Calculated properties

With HSE06-D3(BJ)//r2SCAN+rVV10, we obtain for the reaction Zr* + 4 F* + 4 HCl(g) → Zr vacancy + ZrCl4(g) + 4 HF(g) at a top Zr atom (originally bonded to 6 F; already out on the surface, 6.4 Å from its lattice site) on fluorinated (-111) surface of monoclinic ZrO2 with 18.0 F atoms per nm² (reconstructed surface, 1.33 nm² cell) (remark: r2SCAN+rVV10 missed its lab check on which materials etch; the surface has many rebuilt forms, and lower ones may exist; the surface is metastable, as it has a lower form) an overall reaction energy per removed atom of 3.02 eV. Calculations on the reaction Zr* + 4 F* + 2 NMe3(g) → Zr vacancy + ZrF4(NMe3)2(g) at a top Zr atom (originally bonded to 6 F) on β-ZrF4(100) (1.54 nm² cell) with r2SCAN+rVV10 (remark: not checked against measurements) yield an overall reaction energy per removed atom of 1.23 eV. Calculations on the reaction Al* + 3 F* + DME(g) → AlF3(DME)(g) (DME = 1,2-dimethoxyethane) at the added Al atom (originally bonded to 5 F) on α-AlF3(01-12) with an added AlF3 monomer (cell area 1.92 nm²) with rev-vdW-DF2//r2SCAN+rVV10 (remark: not checked against measurements) yield an overall reaction energy per removed atom of 1.37 eV.